PBEsol on r2SCAN geometries run on cubic ScAl in Pm-3m, Ag diffusing by the vacancy mechanism, on the Sc sublattice, in a pair with one Sc vacancy (remark: not checked against measurements) finished: vacancy–solute binding energy, positive for attraction = 0.09 eV
optB86b-vdW on r2SCAN geometries run on TiN in Fm-3m, Y migration by the vacancy mechanism, on Ti's site, paired with a vacancy of Ti (remark: not checked against measurements) finished: vacancy–solute binding energy, positive for attraction = 0.05 eV
PBEsol on r2SCAN geometries run on tetragonal NbAl3 in I4/mmm, Cu diffusing by the vacancy mechanism, on the Al sublattice, in a pair with one Al vacancy (remark: not checked against measurements) finished: vacancy–solute binding energy, positive for attraction = -0.16 eV